Calculated properties

crystal; space group; case; method; remark; result
shorted metal-ferroelectric-metal structure of Pca2_1 ZrO2(111) with Ru(0001) as top and bottom electrodes; -; 6 cation planes thick, hcp Ru strained to fit the film, abrupt single-domain model, polarization counted from cubic fluorite, with 1/2 O removed and 1/2 N added for each outermost cation at its top interface, polarized away from the top interface; r2SCAN+rVV10; the same calculation in HSE06 missed its lab check; "electron barrier height for polarization directed away from the interface 1.54 eV; electron injection barrier at the electrode to which the polarization points 1.86 eV; depth of the valence-band maximum below the electrode Fermi level (P away from the interface) 2.85 eV; φ_Bp at the interface where P points from the film into the electrode 2.52 eV"
H–Si(110) (one Si–H bond per surface Si); -; "band of the antisymmetric Si-C stretch of CH3 bonded to Si (mixed with the rock of CH3 bonded to Si; 2 modes per cell) at the reacting site after the step Si-H* + SiMe3(NMe2) → Si-SiMe3* + HNMe2, 1.3 nm² cell"; DFT (PBEsol); the product may have lower forms; intensity-weighted mean harmonic frequency 667 cm^-1
bare tetragonal W2N(001), of the β-Mo2N type; -; ordered monolayer of the thiol C18H38S (R-SH → RS* + ½ H2, R = octadecyl), 5.46 molecules per nm², 1 per cell; rev-vdW-DF2; "this kind of calculation missed its lab check; such changes were mostly too negative"; work-function modification Δϕ due to the coating -0.91 eV
octafluorocyclobutane adsorbed on Ge(100)-(2×1), with one H on each dimer atom; -; coverage 0.78 per nm², intact; r2SCAN+rVV10; -; "Q_Bader(adsorbate), net -0.06 e; shift in the local vacuum level above the surface upon adsorption 0.01 eV"
polar Pca2₁ Hf0.5Zr0.5O2 containing Zn on 3.12% of cation sites together with compensating O-site vacancies on 1.56% of O sites; -; clamped to the polar phase's (111) plane at 0% biaxial strain, in its own lowest orientation, one quasi-random Zr16Hf15ZnO63 cell; r2SCAN+rVV10; -; "effective coordination number of Zn 5.0; d_mean(Zn), bond length 2.084 Å; effective coordination number of Hf 6.7; d_mean(Hf), bond length 2.128 Å; effective coordination number of Zr 6.7; d_mean(Zr), bond length 2.144 Å"
quartz (SiO2); P3_221; Cd-for-Si substitution, charge +2, spin 2, about C2 symmetry, nucleus: Si with 4 O at 1.58 to 1.68 Å, 1.68 Å from the atom with the most spin, mean of 4 alike; hybrid DFT (HSE06); "a lower, rearranged state exists; the ground state is unsure"; "atomic spin population (Voronoi partitioning) -0.013 electrons; N_s↑ − N_s↓ in the atom's PAW sphere -0.004 electrons; p-projected spin magnetization within the atom's PAW sphere -0.011 electrons; d contribution to the site's PAW-sphere spin magnetisation -0.003 electrons"
chlorinated rutile TiO2(110), with 2.6 terminal Cl and 2.6 bridging Cl per nm²; -; etch step *TiCl2 + HCl(g) → *TiCl2-Cl + H (on 1 O), where Cl is shared with Ti (HCl splitting its H-Cl bond), at a site where one Ti atom starts bonded to O at 1.83, O at 1.84, O at 1.96, O at 2.01, Cl at 2.47, Cl at 2.50 Å, 1.15 nm² cell; r2SCAN+rVV10; "includes the strain of a crowded layer; sensitive to the slab's thickness; the saddle covers only a later part of the step"; "zero-point correction to the activation barrier from the adsorbed state 0.00 eV; ΔZPE‡ (separated reactants → TS) 0.04 eV"
rutile SnO2; P4_2/mnm; In–In complex (In_Sn–In_Sn), charge +1, spin 3/2, about C1 symmetry, nucleus: In with 6 O at 2.07 to 2.30 Å, part of the defect, 2.29 Å from the atom with the most spin; r2SCAN on HSE06 geometries; "a lower, rearranged state exists; a state with opposed spins is lower; the ground state is unsure; the isotropic part lacks core polarization"; "indium-115 isotropic HFC constant -36.9 MHz; ¹¹⁵In dipolar hyperfine coupling T (A∥ = A_iso + 2T) -0.67 MHz"
Au; Fm-3m; Os at a substitutional site; PBEsol on r2SCAN geometries; "not checked against measurements; a moment differs between the k-meshes"; solution energy of Os relative to bulk Os 2.33 eV
aqueous oxidation of a corner SiF-Si linkage in an H-terminated 10-atom Si cluster that represents the (111) surface, by H2O2 in the presence of NH3; -; 3 further explicit waters, etchant at 1 mol/L, its parts already together, multistep oxidation; r2SCAN-D4/SMD//B3LYP-D4; "this method missed its lab check; the change with temperature is unreliable"; common logarithm of the transition-state theory (TST) rate per bond per second with 1 molar pre-associated etchant at 80 °C 6.3
SiC; F-43m; Al_Si substitutional defect at a 90° Shockley partial with Si core, Burgers vector 1/6⟨112⟩, line along ⟨110⟩, glide plane (111), core structure: glide set, with the double-period reconstruction, one defect per 12.3 Å of line; DFT (r2SCAN); this method missed its lab check in Si; "dislocation binding energy with the Fermi level at the middle of the band gap, positive if attractive, defect charge -1 in the bulk and +1 at the dislocation core 0.66 eV; E_b to the dislocation (q = -1, E_b > 0 attractive) 0.59 eV"
amorphous InGaZnO_x (In/Ga/Zn molar ratio 3/1/1); -; "In atom (bonded to 5 O; to 6 O without the defect; 2.51 Å from the defect) at an O vacancy with one H 3.4 Å away (charge -1; as H on metal; the missing O was bonded to 2 In, 1 Ga and 1 Zn; the metals nearest to the vacant site are In at 1.9 Å, In at 1.9 Å, In at 2.5 Å, Zn at 2.5 Å and Ga at 3.3 Å)"; HSE06 on r2SCAN geometries; "such values missed their lab check, which had only other elements; a learned potential made the glass; metals trap two of the electrons, and in HSE06 such forms are almost never as stable as charge +1"; C_Q(¹¹⁵In) -246 MHz
PtAl2; Fm-3m; fluorite-type structure, in compression along [111], other stresses relaxed; DFT (r2SCAN); "not checked against measurements; in r2SCAN an instability sets in before the peak"; "ideal compressive strength (first maximum of the true stress) 32.8 GPa; compressive engineering strain at peak stress 22 %; ideal strength normalized by Young's modulus 0.243"
amorphous InGaZnO_x (In/Ga/Zn molar ratio 4/1/1); -; "O atom (bonded to 3 In and 1 Ga; 3.27 Å from the defect) at an O vacancy (charge 0; the missing O was bonded to 3 In and 1 Zn; nearest metals In at 1.9 Å, In at 2.2 Å, Zn at 2.5 Å, In at 2.6 Å and Ga at 3.2 Å)"; DFT (r2SCAN); "not checked against measurements; a learned potential made the glass; with the core hole its sign may differ"; "initial-state O 1s core-level binding energy shift relative to the O average in the defect-free film -0.27 eV; initial-state O 1s core-level binding energy shift relative to the same atom in the defect-free structure 0.07 eV"
silicon–silicon bond cleavage of SiF3–SiF3 by F⁻ in water, modelling silicon; -; 3 further explicit waters, etchant at 1 mol/L, associative path; r2SCAN-D4/SMD//B3LYP-D4; "this method missed its lab check; no saddle was found, so a constrained structure stands in for it"; ΔG at 25 °C from the separated reactants to the first transition state (Si–O bond formation with hydrogen transfer) 12.9 kJ/mol
reaction Ti(CH3CH(CH3)O)2* → Ti(CH3CH(CH2)O)(CH3CH(CH3)O)* + H* on Si/Ti-terminated Ti5Si3(0001); -; -; r2SCAN+rVV10//rev-vdW-DF2; "the same calculation in rev-vdW-DF2 missed its lab check; run without spin, with rev-vdW-DF2's change with spin added; the program warned about an electronic state"; forward activation barrier from the adsorbed reactant 0.52 eV
amorphous oxide of Ga and Zn in the atomic ratio 1:5; -; "Zn atom (bonded to 4 O; 3.16 Å from the defect) at an O vacancy (charge 0; the missing O was bonded to 5 Zn; nearest metals Zn at 1.9 Å, Zn at 2.0 Å, Zn at 2.1 Å, Zn at 2.4 Å and Zn at 2.6 Å)"; DFT (r2SCAN); "such values missed their lab check; a learned potential made the glass"; "electric quadrupole interaction constant C_Q(⁶⁷Zn) 34.9 MHz; EFG asymmetry parameter η 0.17"
AlH(CH3)Cl(a) → AlHCl(a) + CH3(a), RuAl(110), Al/Ru termination; -; -; rev-vdW-DF2; this method puts whole depositions too far uphill; ΔE of reaction with adsorbates at infinite separation -0.14 eV
ZrSiO4; I41/amd; Al on Si's site next to a vacancy of O, charge 0, spin 1/2, about Cs symmetry, nucleus: Zr with 7 O at 2.07 to 2.25 Å, 3.69 Å from the atom with the most spin; hybrid DFT (HSE06); -; N_f↑ − N_f↓ in the atom's PAW sphere 0.001 electrons
the reactant complex of the gas-phase protolysis W(OH)2Cl3 + H2O → W(OH)3Cl2 + HCl; -; doublet; ωB97X-D3(BJ); -; "entropy with respect to the infinitely separated reactants (298 K, 1 bar) -141.6 J/(mol K); Hirshfeld fragment charge (first reactant) -0.23 e; net unpaired spin population on the atoms from the first reactant 0.99"
reconstructed, unterminated β-Si3N4(0001) slab; -; one impact of a neutral 25 eV O atom, incident along the normal, aimed at a point 0.1 Å from the highest Si atom, on a line that passes 0.10 Å from Si 0.6 Å below the top and 1.66 Å from N at the top, slab at 0 K, depths below the host's highest atom, negative above it; r2SCAN molecular dynamics; one trajectory, not a mean; "depth of the projectile at t = 28.7 fs -1.06 Å; depth of the projectile at t = 39.3 fs -1.61 Å; depth of the projectile at t = 49.4 fs -2.11 Å"
amorphous In-Ga-Zn oxide (In:Ga:Zn = 5:1:3); -; H on metal at an O vacancy holding one H (charge +1); HSE06 on r2SCAN geometries; "such values missed their lab check, which had only other elements; a learned potential made the glass; some sites aren't minima in HSE06; some sites include a lasting rearrangement of the glass"; size of the quadrupole coupling C_Q of ²H, mean over the 3 sites where it's bonded to 1 In and 1 Zn 0.058 MHz
diamond (C); -; S at a substitutional site, charge +2; PBEsol (partly with r2SCAN force constants) + T-matrix; "not checked against measurements; from a small supercell, whose images affect the defect strongly"; lowest phonon resonance frequency (sharp or broad resonance) in the scattering phase shifts 14 THz
HfO2:(Ba,W) in the polar Pca2₁ phase, on 6.25% and 6.25% of cation sites respectively; -; stress-free, one quasi-random Hf28Ba2W2O64 cell, uniform polarization reversal with oxygen crossing the cation planes, through Pbcm; DFT (PBEsol); "the same calculation in r2SCAN+rVV10 missed its lab check; real films switch at far lower fields"; "intrinsic switching field from the maximum slope of the energy path, forward 16.2 MV/cm; intrinsic coercive field from the maximum slope of the switching path, backward 14.0 MV/cm"
monoclinic HfO2; P2_1/c; H–W complex (H_i–W_Hf), net spin 0 μB at charge +3 and 1 μB at charge +2; hybrid DFT (HSE06); "the pair isn't bound at some charges; from an extrapolated curve; such barriers missed their lab check, and real ones can be far lower"; electron capture barrier E_b (classical, CCD, initial charge state q = +3) 1.27 eV
the reaction Ni(cyclo[C(CHCH3)CHCHCHCH])(EtCp)* → Ni(EtCp)* + cyclo[C(CHCH3)CHCHCHCH]* on Al-terminated Ni2Al3(10-11); -; -; RPBE//rev-vdW-DF2; this method puts whole depositions too far uphill; ΔE of reaction with adsorbates at infinite separation -1.16 eV
I_ad on the Si-terminated Mo3Si(110) slab already bearing 3.7 PF3 adsorbates per nm²; -; 1.35 nm² cell; optB88-vdW//rev-vdW-DF2; the same calculation in rev-vdW-DF2 missed its lab check on clean surfaces; "adsorption energy ΔE_ads (exothermic negative) -2.40 eV; change in adsorbate binding energy from the clean surface (positive = weakened, negative = strengthened) 0.15 eV"
SiO2/Si3N4 stack; -; "added Se atom (bonded to 2 Si at 2.19 to 2.23 Å with an angle of 98°; 5.6 Å into the amorphous Si3N4 from the interface) at an N dangling bond (backed by two Si) with Se in place of the N (charge 0; 5.6 Å into the amorphous Si3N4 from the interface) in a stack"; PBEsol ΔSCF on HSE06 geometries; "atoms' shifts narrowly missed their lab check; one small model of the interface"; Se 3d XPS chemical shift relative to the free H2Se molecule (solid referred to the valence band edge of amorphous Si3N4, molecule to the vacuum level) -8.62 eV
hydroxylated β-Ga2O3(010) at a terminal OH coverage of 5.8 nm⁻² and a bridging OH coverage of 5.8 nm⁻²; -; "surface Ga atom (bonded to 4 O, and to F of the adsorbate; 1.9 Å below the adsorbate-free surface's top heavy atom) beside reacted HF (split into F (on Ga) and H2O (with OH from the slab, with no bond to the surface)), coverage 0.73 per nm²"; r2SCAN ΔSCF on r2SCAN+rVV10 geometries; "its lab check passed, but had no case like this; its calibration, in a metal, may not carry over; other products may be lower"; Ga 2p3/2 binding energy (referenced to the vacuum level of the adsorbate-free surface, calibrated to one measured line) 1122.84 eV
reactant complex (RC) of the protolysis WO(NH2)F3(g) + NH3(g) → WO(NH2)2F2(g) + HF(g); -; singlet; ωB97M-V//ωB97X-D3(BJ); not checked against measurements; enthalpy relative to the separated reactants at 298 K -95.1 kJ/mol
amorphous InGaZnO_x (In/Ga/Zn molar ratio 3/2/1); -; "O atom (neighbours Ga at 1.80 Å (which has 4 O), In at 2.15 Å (6 O), In at 2.22 Å (6 O); 2.6 Å from the defect) at an O vacancy (charge 0; the missing O was bonded to 1 In, 2 Ga and 1 Zn; nearest metals Ga at 1.8 Å, In at 1.8 Å, Zn at 2.5 Å, Ga at 2.5 Å and Ga at 3.5 Å), 1 eV broadening, energy scale calibrated to ZnO's measured peak"; r2SCAN with a full core hole; "not checked against measurements; a learned potential made the glass"; "O K-edge absorption cross section at the 1st of 3 peaks 1.12 Mb; σ_peak (O K-edge, 2nd of 3 peaks) 0.95 Mb; O K-edge absorption cross section at the 3rd of 3 peaks 0.41 Mb"
amorphous oxide of In and Ga in the atomic ratio 1:5; -; O atom (bonded to 3 Ga at 1.82 to 1.93 Å), defect-free, quenched sample 8; LAK on r2SCAN geometries; "such values missed their lab check; a learned potential made the glass"; ¹⁷O C_Q 5.24 MHz